Calculated properties

We ran DFT-HSE06 on Mo3Nb7 (C2/m) (on the lattice of Ta3Nb7) and found that its DOS within ~0.2 eV of E$_{F}$ is 0.882 states/eV per atom.

When W2Se (C2/m) is calculated with MVS, the DOS within ~0.4 eV of E$_{F}$ is 0.488 states/eV per atom.

We ran DFT-r2SCAN on tetragonal As3 Be4 K1 (P4/mmm, tetragonal) and found that its volume per atom is 17.4 Å³ per atom.

When CuSnSb2 (I-42d) (+1.5% biaxial strain in the (001) plane, other dimensions held) is calculated with DFT-r2SCAN, the average nearest-neighbour interatomic distance is 2.633 Å, the shortest Sb nearest-neighbour distance is 2.553 Å and the largest Sb–ligand distance in the first coordination shell is 2.553 Å.